Ca4SnAs7 (Cm) was studied in DFT (PBEsol), where its aggregate shear-wave velocity V_S equals 2.238 km s⁻¹ and its Debye temperature from elastic constants equals 263.4 K. Within DFT (PBEsol), LuAlSi2O7 (C2) is found to have an aggregate shear-wave velocity V_S of 3.698 km s⁻¹ and a Debye temperature from elastic constants of 557.0 K. Within PET-OMAD-S (machine-learned potential), Mg4AsPN6 (Cm) is found to have an aggregate shear-wave velocity V_S of 4.614 km s⁻¹ and a Debye temperature from elastic constants of 677.9 K. Hg2PI2 (P-1) was studied in HSE06+D3(BJ), where its aggregate shear-wave velocity V_S equals 1.200 km s⁻¹ and its Debye temperature from elastic constants equals 126.6 K. Ga3Al5As4P4 (R3m) was studied in DFT (PBEsol), where its aggregate shear-wave velocity V_S equals 3.460 km s⁻¹ and its Debye temperature from elastic constants equals 411.6 K. Lu2SSe2 (Immm) was studied in DFT-LDA, where its aggregate shear-wave velocity V_S equals 2.146 km s⁻¹ and its Debye temperature from elastic constants equals 245.3 K. Ge3C (C2/m) was studied in DFT-LDA, where its aggregate shear-wave velocity V_S equals 3.737 km s⁻¹ and its Debye temperature from elastic constants equals 486.1 K. SnSi5C2 (Amm2) was studied in HSE06 hybrid DFT, where its aggregate shear-wave velocity V_S equals 3.534 km s⁻¹ and its Debye temperature from elastic constants equals 470.6 K. Within DFT (PBEsol), Ca2SiSe4 (Ama2) is found to have an aggregate shear-wave velocity V_S of 2.096 km s⁻¹ and a Debye temperature from elastic constants of 237.8 K. Ba2SrCaBi2Br2 (R3m) was studied in rev-vdW-DF2, where its aggregate shear-wave velocity V_S equals 1.535 km s⁻¹ and its Debye temperature from elastic constants equals 147.0 K. Within DFT (PBEsol), Zn2CdTe3 (Cmc2_1) is found to have an aggregate shear-wave velocity V_S of 1.841 km s⁻¹ and a Debye temperature from elastic constants of 197.9 K. In2Ga2N3As (Pm) was studied in PET-OMAD-S (machine-learned potential), where its aggregate shear-wave velocity V_S equals 2.740 km s⁻¹ and its Debye temperature from elastic constants equals 364.1 K. Al4P3N (Pm-3m) was studied in DFT-LDA, where its aggregate shear-wave velocity V_S equals 4.913 km s⁻¹ and its Debye temperature from elastic constants equals 674.1 K. Cs4Au2SbAs (Amm2) was studied in DFT (PBEsol), where its aggregate shear-wave velocity V_S equals 0.949 km s⁻¹ and its Debye temperature from elastic constants equals 94.67 K. Within HISS+SOC, K2GaAlO4 (P2/m) is found to have an aggregate shear-wave velocity V_S of 4.299 km s⁻¹ and a Debye temperature from elastic constants of 631.7 K. Within MACE-MPA-0 (machine-learned potential), ZnHgSSe (Cc) is found to have an aggregate shear-wave velocity V_S of 1.763 km s⁻¹ and a Debye temperature from elastic constants of 201.1 K. Within DFT (PBEsol), Ta2PtPd (Cmmm) is found to have an aggregate shear-wave velocity V_S of 2.484 km s⁻¹ and a Debye temperature from elastic constants of 329.5 K. Within HSE06 hybrid DFT, CdPb3Te4 (Pmm2) is found to have an aggregate shear-wave velocity V_S of 1.581 km s⁻¹ and a Debye temperature from elastic constants of 161.6 K. NbAl3 (R-3m) was studied in DFT (PBEsol), where its aggregate shear-wave velocity V_S equals 3.971 km s⁻¹ and its Debye temperature from elastic constants equals 526.3 K. Within SOGGA, Ag2HgSiS3Se (Cm) is found to have an aggregate shear-wave velocity V_S of 1.635 km s⁻¹ and a Debye temperature from elastic constants of 195.4 K. Within PET-OMAD-S (machine-learned potential), K2MgZnF6 (Fm-3m) is found to have an aggregate shear-wave velocity V_S of 3.327 km s⁻¹ and a Debye temperature from elastic constants of 468.6 K. CsRbLi3I5 (Cm) was studied in PET-MAD-S 1.6 (machine-learned potential), where its aggregate shear-wave velocity V_S equals 1.240 km s⁻¹ and its Debye temperature from elastic constants equals 123.0 K. KRb3Mg4Bi4 (I4mm) was studied in PET-MAD-S 1.6 (machine-learned potential), where its aggregate shear-wave velocity V_S equals 1.677 km s⁻¹ and its Debye temperature from elastic constants equals 168.8 K. Within DFT (PBEsol), InAl2AsP2 (P3m1) is found to have an aggregate shear-wave velocity V_S of 3.206 km s⁻¹ and a Debye temperature from elastic constants of 375.1 K.